Simulation summary

Within PBE, the (0001) face of CrSi2-type tantalum digermanide (6.8 Å film) is found to have an average nearest-neighbour interatomic distance of 2.663 Å, a distance between the top and bottom atomic planes of the slab of 4.887 Å and a minimum interatomic distance of 2.583 Å.
The (100) surface of Pb2CdAs2 (space group Cmc21) (6.7 Å film) was studied in PBE, where its average nearest-neighbour interatomic distance equals 2.758 Å, its distance between the top and bottom atomic planes of the slab equals 5.772 Å and its minimum interatomic distance equals 2.537 Å.
The (112̄0) face of trigonal ordered Cd₀.₂₅Zn₀.₇₅S (space group #156) (7.8 Å film) was studied in PBE, where its average nearest-neighbour interatomic distance equals 2.323 Å, its distance between the top and bottom atomic planes of the slab equals 6.736 Å and its minimum interatomic distance equals 2.264 Å.
The (112̄0) face of rhombohedral ordered AlP₀.₈As₀.₂ (space group #160) (3.9 Å film) was studied in LDA, where its average nearest-neighbour interatomic distance equals 2.294 Å, its distance between the top and bottom atomic planes of the slab equals 2.590 Å and its minimum interatomic distance equals 2.279 Å.
The (010) surface of GaAlS3 (space group Cc) (9.6 Å film) was studied in r2SCAN, where its average nearest-neighbour interatomic distance equals 2.226 Å and its distance between the top and bottom atomic planes of the slab equals 9.314 Å.
Within PBEsol, a slab cut parallel to the (001) plane of titanium disilicide (about 7 Å thick, with Mo for the outermost Si) is found to have an average nearest-neighbour interatomic distance of 2.552 Å, a thickness t measured between outermost atomic centres of 5.908 Å and a nearest-neighbor distance between a substituted site and the rest of the film of 2.599 Å.
A slab cut parallel to the (001) plane of gold (about 12 Å thick, with In for the outermost Au) was studied in PBE, where its average nearest-neighbour interatomic distance equals 2.909 Å, its thickness t measured between outermost atomic centres equals 10.38 Å and its nearest-neighbor distance between a substituted site and the rest of the film equals 3.014 Å.
Within r2SCAN, the (010) face of thortveitite-type manganese pyrovanadate (8.5 Å film) is found to have an average nearest-neighbour interatomic distance of 1.769 Å, a distance between the top and bottom atomic planes of the slab of 7.404 Å and a minimum interatomic distance of 1.695 Å.